First-principles data

[r2SCAN+rVV10] Pd2BaSbF in P4/nmm: net moment = 0.00 μB per atom